DFT results

| Crystal | System | Functional | Remark | Arrhenius activation energy of desorption of the gaseous product (250 °C) [eV] | Log10 of the rate constant of desorption of the gaseous product in s⁻¹ (250 °C) |
|---|---|---|---|---|---|
| amorphous SiO$_{2}$ with 4.1 OH nm⁻² after the reaction O-H* + MoO$_{2}$Br$_{2}$ → O-MoO$_{2}$Br* + HBr | reaction MoO2Br* + H2 → MoHO2* + HBr, 1.45 nm² supercell, gas pressure 10 Pa | transition-state theory on optB88-vdW//r2SCAN+rVV10 | not checked against measurements; one patch of a glass that a learned potential made; the reference surface relaxed to a lower form; the slab has a lower form | 0.26 | 12.6 |